B19 MoRh (Pmma) by r2SCAN meta-GGA -> E_form -0.19 eV/atom